First-principles data

Compound  System  Theory  W-O distance (bond to the leaving group) [Å]  W-F distance (new bond) [Å]  Angle between the new bond and the bond to the leaving group [degrees]
intermediate state in W-O bond cleavage by F⁻(aq) in WO$_3$ modeled as the cluster WO$_2$(OH)-OWO$_2$OH  6 further explicit waters, etchant at 1 mol/L, a path on which the metal first binds the new group; at this point: with the bond whole and a new group other than water on the metal  B3LYP-D4/C-PCM  1.920  2.121  82